Ge4Si3 [I-4m2, #119], neutral Si-site vacancy (site 3 of 3), Si-rich limit, 28-atom supercell; r²SCAN; formation energy: 2.9 eV